First-principles data

Formula, Case, Functional, Remark, Electron affinity [eV]
HfSSe, two-dimensional structure, PBEsol, -, 5.22
Sb₃InSe₂Te₄, "two-dimensional structure, +1.5% uniaxial strain in its plane, at right angles to a shortest lattice vector", PBE, doubtful, 4.47
Cs₂S, two-dimensional structure, LDA, -, 1.24
MoSe₂, two-dimensional structure, HSE06, -, 3.64
MoW₃S₂Se₆, "two-dimensional structure, +2% biaxial strain in its plane", PBE, doubtful, 4.04
PtSSe, "two-dimensional structure, +1.5% biaxial strain in its plane", r²SCAN, -, 4.55
MoO₃, two-dimensional structure, r²SCAN, -, 6.69
P₂Te₂Se, two-dimensional structure, PBEsol, -, 3.92
In6Se5S, sheet, PBE0@PBE, doubtful, 3.86
YSb₃Te₆, "two-dimensional structure, on the lattice of BiSb3Te6", HSE06, doubtful, 4.36
SnSb₂Te₄, two-dimensional structure, RPBE, -, 4.03
InGaS2, "sheet, +1% biaxial strain in its plane", HSEsol, doubtful, 4.34
WMoTe₄, "two-dimensional structure, +2% uniaxial strain along a shortest lattice vector, other dimensions held", r²SCAN, -, 4.79
Si₄N₄Cl₃Br, two-dimensional structure, PBEsol, doubtful, 3.69
GeTe, "sheet, +2% biaxial strain in its plane", rSCAN, -, 3.54
HfTiS2Se2, "sheet, +2.4% uniaxial strain along a shortest lattice vector", PBEsol+SOC, -, 5.44